First-principles data

compound & space group & case & functional & result \\
\hline
cubic ScFe2 & Fd-3m & - & vdW-DF-C09 & density of states within about 0.2 eV of the Fermi level 0.711 states/eV per atom; spin polarisation near the Fermi level 16.59 %; largest spin moment on one atom 1.493 μB \\
tetragonal Sc2PCl3 & P4/mmm & at the lattice parameters of Sc2PBr3 & revPBE & density of states within about 0.2 eV of the Fermi level 0.370 states/eV per atom \\
hexagonal SbTaC2 & P6_3mc & at the lattice parameters of SbVC2 & PBEsol & density of states within about 0.2 eV of the Fermi level 0.383 states/eV per atom \\
hexagonal V3Sn & P6_3/mmc & at the lattice parameters of Ti3Sn & PW91 & density of states within about 0.2 eV of the Fermi level 1.430 states/eV per atom \\